Computed values

| compound | space group | case | functional | remark | result |
|---|---|---|---|---|---|
| 3C-SiC | F-43m | Li on C's site | HSE | a charge may not be stable | zero-phonon line for hole capture in charge state +2 1.35 eV; structural relaxation energy after a defect of charge +2 captures a hole 0.38 eV; average phonon energy for hole capture in charge state +2 72 meV; lower bound on the Huang–Rhys factor S for hole capture in charge state +2 5.3; classical barrier height Eb for nonradiative h⁺ capture at q = +2 0.61 eV; PL peak position for radiative hole capture by the +2 charge state 0.97 eV |
| GaAl7N8 | Cm | interstitial C, an ordered alloy | HSE | a lower state may be missing; this method missed its lab check on levels | zero-phonon line for hole capture in charge state 0 2.83 eV; structural relaxation energy after a defect of charge 0 captures a hole 1.20 eV; PL peak position for radiative hole capture by the 0 charge state 1.63 eV; PL band width W(300 K) for hole capture by the 0 state 0.84 eV |
| HfO2 | Pca21 | Bi on Hf's site | r²SCAN with HSE06 band edges | this method missed its lab check on levels | zero-phonon line for electron capture in charge state +1 4.15 eV; reorganization energy for electron capture by the q = +1 defect 1.02 eV; average phonon energy for electron capture in charge state +1 75 meV; lower bound on the Huang–Rhys factor S for electron capture in charge state +1 13.6; classical nonradiative multiphonon (NMP) barrier for electron capture in charge state +1 2.39 eV; full width at half maximum of the emission band at room temperature for electron capture at charge +1 0.69 eV |
| B-Ta2O5 | C2/c | Al interstitial | DD-RSH-CAM | a lower state may be missing; this method missed its lab check on levels | zero-phonon line for hole capture in charge state +2 4.84 eV; structural relaxation energy after a defect of charge +2 captures a hole 1.04 eV; average phonon energy for hole capture in charge state +2 87 meV; lower bound on the Huang–Rhys factor S for hole capture in charge state +2 12.0; classical barrier height Eb for nonradiative h⁺ capture at q = +2 3.48 eV; PL peak position for radiative hole capture by the +2 charge state 3.80 eV |
| sinoite (Si2ON2) | - | Au interstitial | r²SCAN with HSE06 band edges | a lower state may be missing; the carriers may be the host's own | zero-phonon line for hole capture in charge state 0 3.60 eV; structural relaxation energy after a defect of charge 0 captures a hole 0.98 eV; average phonon energy for hole capture in charge state 0 65 meV; lower bound on the Huang–Rhys factor S for hole capture in charge state 0 15.0; classical barrier height Eb for nonradiative h⁺ capture at q = 0 1.76 eV; PL band width W(300 K) for hole capture by the 0 state 0.64 eV |
| α-AlF3 | - | B on the Al site | r²SCAN with HSE06 band edges + a polaron self-interaction correction | - | zero-phonon line for electron capture in charge state +1 6.84 eV; reorganization energy for electron capture by the q = +1 defect 2.19 eV; average phonon energy for electron capture in charge state +1 67 meV; lower bound on the Huang–Rhys factor S for electron capture in charge state +1 32.8; classical nonradiative multiphonon (NMP) barrier for electron capture in charge state +1 2.48 eV; full width at half maximum of the emission band at room temperature for electron capture at charge +1 0.97 eV |
| 1T-HfS2 | P-3m1 | W on Hf's site | HSE | - | zero-phonon line for hole capture in charge state -1 1.11 eV; structural relaxation energy after a defect of charge -1 captures a hole 0.38 eV; average phonon energy for hole capture in charge state -1 34 meV; lower bound on the Huang–Rhys factor S for hole capture in charge state -1 11.4; classical barrier height Eb for nonradiative h⁺ capture at q = -1 0.34 eV; PL peak position for radiative hole capture by the -1 charge state 0.73 eV |
| wurtzite AlN | P63mc | Si on the N site | DD-RSH-CAM | this method missed its lab check on levels | zero-phonon line for electron capture in charge state 0 2.91 eV; reorganization energy for electron capture by the q = 0 defect 0.71 eV; average phonon energy for electron capture in charge state 0 80 meV; lower bound on the Huang–Rhys factor S for electron capture in charge state 0 8.9; classical nonradiative multiphonon (NMP) barrier for electron capture in charge state 0 1.68 eV; photoluminescence peak energy for radiative recombination of a conduction-band electron with the defect in charge state 0 2.19 eV |
| ferroelectric orthorhombic ZrO2 | - | Li interstitial | HSE | the carriers may be the host's own; a lower state may be missing; this method missed its lab check on levels | zero-phonon line for hole capture in charge state 0 4.98 eV; structural relaxation energy after a defect of charge 0 captures a hole 1.07 eV; average phonon energy for hole capture in charge state 0 63 meV; lower bound on the Huang–Rhys factor S for hole capture in charge state 0 17.0; classical barrier height Eb for nonradiative h⁺ capture at q = 0 3.56 eV; PL peak position for radiative hole capture by the 0 charge state 3.91 eV |
| tetragonal PbTiO3 | P4mm | interstitial Zn | r²SCAN with HSE06 band edges | a lower state may be missing | zero-phonon line for hole capture in charge state +1 2.86 eV; structural relaxation energy after a defect of charge +1 captures a hole 1.11 eV; average phonon energy for hole capture in charge state +1 78 meV; lower bound on the Huang–Rhys factor S for hole capture in charge state +1 14.3; classical barrier height Eb for nonradiative h⁺ capture at q = +1 0.68 eV; PL band width W(300 K) for hole capture by the +1 state 0.73 eV |
| β-Si3N4 | P63/m | Al on Si's site | DD-RSH-CAM | this method missed its lab check on levels | zero-phonon line for electron capture in charge state 0 5.55 eV; reorganization energy for electron capture by the q = 0 defect 1.03 eV; average phonon energy for electron capture in charge state 0 87 meV; lower bound on the Huang–Rhys factor S for electron capture in charge state 0 11.7; classical nonradiative multiphonon (NMP) barrier for electron capture in charge state 0 4.99 eV; photoluminescence peak energy for radiative recombination of a conduction-band electron with the defect in charge state 0 4.52 eV |
| zinc-blende Ge0.5Si0.5 | - | Re on the Si site | HSE | - | zero-phonon line for electron capture in charge state 0 0.68 eV |
| ordered Hf0.5Zr0.5O2 | P-1 | B on the Zr site, ordered alloy | r²SCAN with HSE06 band edges + a polaron self-interaction correction | this method missed its lab check on levels | zero-phonon line for electron capture in charge state 0 4.30 eV; reorganization energy for electron capture by the q = 0 defect 1.25 eV; average phonon energy for electron capture in charge state 0 59 meV; lower bound on the Huang–Rhys factor S for electron capture in charge state 0 21.1; classical nonradiative multiphonon (NMP) barrier for electron capture in charge state 0 1.87 eV; full width at half maximum of the emission band at room temperature for electron capture at charge 0 0.71 eV |
| tetragonal GeO2 | - | Ta on the Ge site | DD-RSH-CAM | this method missed its lab check on levels | zero-phonon line for hole capture in charge state 0 4.55 eV; structural relaxation energy after a defect of charge 0 captures a hole 0.88 eV; average phonon energy for hole capture in charge state 0 91 meV; lower bound on the Huang–Rhys factor S for hole capture in charge state 0 9.7; classical barrier height Eb for nonradiative h⁺ capture at q = 0 3.85 eV; PL peak position for radiative hole capture by the 0 charge state 3.67 eV |
| wurtzite CdS | P63mc | Zr on Cd's site | DD-RSH-CAM | - | zero-phonon line for hole capture in charge state +1 2.22 eV; structural relaxation energy after a defect of charge +1 captures a hole 0.42 eV; average phonon energy for hole capture in charge state +1 37 meV; lower bound on the Huang–Rhys factor S for hole capture in charge state +1 11.3; classical barrier height Eb for nonradiative h⁺ capture at q = +1 1.93 eV; PL peak position for radiative hole capture by the +1 charge state 1.80 eV |
| wurtzite GaN | P63mc | Cu on Ga's site | r²SCAN with HSE06 band edges | this method missed its lab check on levels | zero-phonon line for electron capture in charge state 0 1.71 eV; reorganization energy for electron capture by the q = 0 defect 0.37 eV; average phonon energy for electron capture in charge state 0 68 meV; lower bound on the Huang–Rhys factor S for electron capture in charge state 0 5.4; classical nonradiative multiphonon (NMP) barrier for electron capture in charge state 0 1.23 eV; full width at half maximum of the emission band at room temperature for electron capture at charge 0 0.40 eV |
| α-quartz SiO2 | - | Cu interstitial | r²SCAN with HSE06 band edges | a lower state may be missing | zero-phonon line for hole capture in charge state -1 5.83 eV; structural relaxation energy after a defect of charge -1 captures a hole 1.34 eV; average phonon energy for hole capture in charge state -1 71 meV; lower bound on the Huang–Rhys factor S for hole capture in charge state -1 19.0; classical barrier height Eb for nonradiative h⁺ capture at q = -1 3.77 eV; PL band width W(300 K) for hole capture by the -1 state 0.77 eV |
| 3C-GaP | - | vanadium on the Ga site | DD-RSH-CAM | this method missed its lab check on levels | zero-phonon line for hole capture in charge state -1 1.62 eV; structural relaxation energy after a defect of charge -1 captures a hole 0.23 eV; average phonon energy for hole capture in charge state -1 31 meV; lower bound on the Huang–Rhys factor S for hole capture in charge state -1 7.4; classical barrier height Eb for nonradiative h⁺ capture at q = -1 2.12 eV; PL peak position for radiative hole capture by the -1 charge state 1.39 eV |
| h-BN | P63/mmc | K on B's site | r²SCAN+rVV10 with HSE06 band edges + a polaron self-interaction correction | - | zero-phonon line for electron capture in charge state -1 1.84 eV; reorganization energy for electron capture by the q = -1 defect 0.65 eV; average phonon energy for electron capture in charge state -1 128 meV; lower bound on the Huang–Rhys factor S for electron capture in charge state -1 5.1; classical nonradiative multiphonon (NMP) barrier for electron capture in charge state -1 0.54 eV; full width at half maximum of the emission band at room temperature for electron capture at charge -1 0.68 eV |
| C | Fd-3m | Hf on C's site | r²SCAN with HSE06 band edges | - | zero-phonon line for electron capture in charge state +1 4.57 eV; reorganization energy for electron capture by the q = +1 defect 0.30 eV; average phonon energy for electron capture in charge state +1 93 meV; lower bound on the Huang–Rhys factor S for electron capture in charge state +1 3.2; classical nonradiative multiphonon (NMP) barrier for electron capture in charge state +1 15.18 eV; full width at half maximum of the emission band at room temperature for electron capture at charge +1 0.41 eV |
| alpha-TeO2 | - | F on the O site | r²SCAN with HSE06 band edges | this method missed its lab check on levels | zero-phonon line for hole capture in charge state -1 2.68 eV; structural relaxation energy after a defect of charge -1 captures a hole 0.89 eV; average phonon energy for hole capture in charge state -1 49 meV; lower bound on the Huang–Rhys factor S for hole capture in charge state -1 18.2; classical barrier height Eb for nonradiative h⁺ capture at q = -1 0.90 eV; PL band width W(300 K) for hole capture by the -1 state 0.57 eV |
| zinc-blende ZnSe | - | Si on the Se site | HSE | - | zero-phonon line for hole capture in charge state -1 1.30 eV; structural relaxation energy after a defect of charge -1 captures a hole 0.41 eV; average phonon energy for hole capture in charge state -1 21 meV; lower bound on the Huang–Rhys factor S for hole capture in charge state -1 19.6; classical barrier height Eb for nonradiative h⁺ capture at q = -1 0.49 eV; PL peak position for radiative hole capture by the -1 charge state 0.89 eV |
| ordered Sc0.125Al0.875N | Cm | Cl interstitial, ordered alloy | r²SCAN with HSE06 band edges | a lower state may be missing; not converged with the cell's size | zero-phonon line for hole capture in charge state -1 3.06 eV; structural relaxation energy after a defect of charge -1 captures a hole 0.94 eV; average phonon energy for hole capture in charge state -1 65 meV; lower bound on the Huang–Rhys factor S for hole capture in charge state -1 14.5; classical barrier height Eb for nonradiative h⁺ capture at q = -1 1.18 eV; PL band width W(300 K) for hole capture by the -1 state 0.63 eV |
| rutile (TiO2) | - | Si on the O site | r²SCAN with HSE06 band edges | - | zero-phonon line for hole capture in charge state +3 3.22 eV; structural relaxation energy after a defect of charge +3 captures a hole 0.61 eV; average phonon energy for hole capture in charge state +3 85 meV; lower bound on the Huang–Rhys factor S for hole capture in charge state +3 7.2; classical barrier height Eb for nonradiative h⁺ capture at q = +3 2.77 eV; PL band width W(300 K) for hole capture by the +3 state 0.56 eV |
| zinc-blende GaSb | F-43m | interstitial Ta | HSE | an unsure finite-size correction; a lower state may be missing; this method missed its lab check on levels | zero-phonon line for hole capture in charge state +1 0.49 eV; structural relaxation energy after a defect of charge +1 captures a hole 0.20 eV; average phonon energy for hole capture in charge state +1 18 meV; lower bound on the Huang–Rhys factor S for hole capture in charge state +1 10.6; classical barrier height Eb for nonradiative h⁺ capture at q = +1 0.11 eV; PL peak position for radiative hole capture by the +1 charge state 0.29 eV |
| ordered In0.75Al0.25As | P-43m | Cu on the In site, ordered alloy | HSE | this method missed its lab check on levels | zero-phonon line for hole capture in charge state -2 0.67 eV; structural relaxation energy after a defect of charge -2 captures a hole 0.12 eV; average phonon energy for hole capture in charge state -2 20 meV; lower bound on the Huang–Rhys factor S for hole capture in charge state -2 5.9; classical barrier height Eb for nonradiative h⁺ capture at q = -2 0.66 eV; PL peak position for radiative hole capture by the -2 charge state 0.55 eV |
| wurtzite CdSe | - | Cr on the Cd site | HSE | this method missed its lab check on levels | zero-phonon line for electron capture in charge state +1 1.18 eV; reorganization energy for electron capture by the q = +1 defect 0.37 eV; average phonon energy for electron capture in charge state +1 22 meV; lower bound on the Huang–Rhys factor S for electron capture in charge state +1 16.7; classical nonradiative multiphonon (NMP) barrier for electron capture in charge state +1 0.45 eV; photoluminescence peak energy for radiative recombination of a conduction-band electron with the defect in charge state +1 0.81 eV |
| rutile SnO2 | P42/mnm | N on the O site | HSE | not checked against measurements | zero-phonon line for hole capture in charge state -1 2.48 eV; structural relaxation energy after a defect of charge -1 captures a hole 1.03 eV; average phonon energy for hole capture in charge state -1 57 meV; lower bound on the Huang–Rhys factor S for hole capture in charge state -1 18.2; classical barrier height Eb for nonradiative h⁺ capture at q = -1 0.51 eV; PL peak position for radiative hole capture by the -1 charge state 1.45 eV |
| 2H-MoTe2 | P63/mmc | B on the Te site | DD-RSH-CAM | - | zero-phonon line for electron capture in charge state 0 0.78 eV; reorganization energy for electron capture by the q = 0 defect 0.13 eV; average phonon energy for electron capture in charge state 0 43 meV; lower bound on the Huang–Rhys factor S for electron capture in charge state 0 2.9; classical nonradiative multiphonon (NMP) barrier for electron capture in charge state 0 0.84 eV; photoluminescence peak energy for radiative recombination of a conduction-band electron with the defect in charge state 0 0.65 eV |
| trigonal YOF | - | Ta on the Y site | HSE | - | zero-phonon line for hole capture in charge state +1 4.60 eV; structural relaxation energy after a defect of charge +1 captures a hole 1.35 eV; average phonon energy for hole capture in charge state +1 70 meV; lower bound on the Huang–Rhys factor S for hole capture in charge state +1 19.2; classical barrier height Eb for nonradiative h⁺ capture at q = +1 1.96 eV; PL peak position for radiative hole capture by the +1 charge state 3.25 eV |
| 2H-MoS2 | P63/mmc | Zn interstitial | HSE | a lower state may be missing; this method missed its lab check on levels | zero-phonon line for electron capture in charge state +2 0.87 eV; reorganization energy for electron capture by the q = +2 defect 0.03 eV; photoluminescence peak energy for radiative recombination of a conduction-band electron with the defect in charge state +2 0.84 eV; full width at half maximum of the emission band at room temperature for electron capture at charge +2 0.09 eV |
| rhombohedral BaTiO3 | - | C on the Ba site | DD-RSH-CAM | not converged with the cell's size | zero-phonon line for hole capture in charge state +1 3.75 eV; structural relaxation energy after a defect of charge +1 captures a hole 1.17 eV; average phonon energy for hole capture in charge state +1 85 meV; lower bound on the Huang–Rhys factor S for hole capture in charge state +1 13.8; classical barrier height Eb for nonradiative h⁺ capture at q = +1 1.41 eV; PL peak position for radiative hole capture by the +1 charge state 2.57 eV |